Computed values

Compound  Space group  System  Theory  Isotropic HFCC for ¹³C [MHz]  ¹³C anisotropic hyperfine parameter b (A∥ = a + 2b) [MHz]  net spin within the atom's Voronoi cell [electrons]
4H-SiC  P63mc  Cl on C's site next to P on Si's site, 4H polytype, charge -1, spin 1/2, on the hexagonal site of C and the quasi-cubic site of Si, about C1 symmetry, nucleus: C with 4 Si at 1.88 to 1.90 Å, 4.42 Å from the atom with the most spin  DD-PBE0 on HSE06 geometries  25.5  1.47  0.016
carbon  Fd$\bar{3}$m, #227  Cr substitutional, charge -1, spin 1/2, about D2d symmetry, nucleus: C with 4 C at 1.50 to 1.56 Å, 2.56 Å from the atom with the most spin, mean of 4 alike  DD-PBE0 on HSE06 geometries  31.4  2.07  0.015